DFT results

We ran DFT (PBEsol) on Lu(Ba) in cubic BaFeO₃ (Pm-3m) (1/8 substitution) and found that its energy of substitution is -1.73 eV.
We ran DFT (PBEsol) on Pd substituting for Ru (site 3 of 3) in Ca2Ru3CoB4 (P-4m2) (1 in 12) and found that its mean density of states in a window of roughly ±0.4 eV centred on EF is 0.444 states/eV per atom.
We ran DFT (PBEsol) on the (11-20) surface of PdAu3Sn6 (P3m1) (6.8 Å film) and found that its calculated band-gap energy is 0.00 eV.
We ran DFT (r2SCAN) on Ga8AsN7 (Fm-3m) (remark: doubtful: the cell and its end members may not have kept one structure) and found that its formation energy referenced to the Fm-3m phases of GaN and GaAs is 296.5 meV/atom.
We ran r2SCAN0 on InGaZnO₄ (IGZO) (R3m) and found that its calculated widest band gap in the vicinity of the Fermi level is 4.050 eV and its calculated electronic gap between occupied and empty levels is 4.050 eV. Measurements on InGaZnO4 (R-3m) find a band gap of 3.5 eV (single crystal).
We ran r2SCAN+D3(BJ) on As substituting for N in Ba4N2FBr (R-3m) (1 in 8) and found that its energy of substitution is -0.33 eV.
When Sb(Te) (site 1 of 4) in HfSe₂Te₂Ti (P3m1) (1/12 substitution) is calculated with r2SCAN+D3(BJ), the energy of substitution is 1.39 eV.
We ran DFT (PBEsol) on Fe₃Mn (I4/mmm) (remark: doubtful) and found that its enthalpy of formation is -0.01 eV atom⁻¹.
When a sheet of Hf3S4SeTe (Cm) (1 layer) is calculated with HSE12s, the calculated smallest valence-to-conduction band gap at the same k-point is 0.904 eV.
When Ti(Sc) in C₂Sc₃ (R-3c) (1/18 substitution) is calculated with r2SCAN+SOC, the mean density of states in a window of roughly ±0.4 eV centred on EF is 0.633 states/eV per atom.
When the (110) surface of La2InGa (P4/mmm) (8.0 Å film) is calculated with DFT (r2SCAN), the work function φ is 3.38 eV.
When a 2D sheet of α-zirconium diiodide (1 ML) is calculated with rVV10, the E_vac − E_VBM is 4.33 eV.